Simulation summary

gas-phase dissociative ionization e⁻ + GeH3(OMe) → GeH3 + OCH3⁺ (rearranged) + 2 e⁻ by CCSD(T)//ωB97X-D3(BJ) (remark: not checked against measurements) → Eth (thermochemical, 0 K) 10.92 eV
antipolar orthorhombic (Pbca) Hf0.5Zr0.5O2 with Sc on 18.8% of the cation sites and compensating vacancies on 4.69% of the O sites, stress-free, one quasi-random Hf13Zr13Sc6O61 cell by DFT (PBEsol) (remark: not checked against measurements; the polar phase is strongly distorted; a more distorted form of the stress-free polar phase is lower) → energy difference from the polar Pca2_1 phase, E − E(Pca2_1) -5.7 meV per formula unit
Sr-site co-substituted SrTiO3 perovskite (1 La + 1 Na, 8-f.u. cell), lowest-energy configuration found, zero stress, space group C2, pseudocubic axes with a ≤ b ≤ c by PBEsol on r²SCAN+rVV10 geometries (remark: not checked against measurements) → average a-axis dynamical effective charge of oxygen -3.24 e, average O Born charge Z* parallel to b -3.24 e, Born effective charge along c averaged over all O ions -3.24 e
gaseous SiH3Cl, name: chlorosilane by binary-encounter-Bethe (BEB) theory on Hartree-Fock orbitals with an ωB97M-V threshold (remark: not checked against measurements) → total EI cross section (12 eV) 0.0841 Å², total EI cross section (15 eV) 0.882 Å², total EI cross section (20 eV) 2.83 Å², total EI cross section (30 eV) 5.42 Å², total EI cross section (50 eV) 7.25 Å², total EI cross section (70 eV) 7.46 Å²